DFT results

Within DFT-HSE06, Be2ZnSe3(010) in Cc (16.9 Å film) is found to have a γ_surf of 0.4 J/m^2.
MgMnTeO6 in P312 was studied in DFT-r2SCAN (remark: not the ground state), where its a equals 4.965 Å and its lattice parameter c equals 4.535 Å.
zirconium germanate in P21/c was studied in DFT-PBEsol, where its formation enthalpy equals -2.6 eV/atom.
Within DFT-r2SCAN, hexagonal lutetium trihydride is found to have a formation enthalpy of -0.7 eV/atom.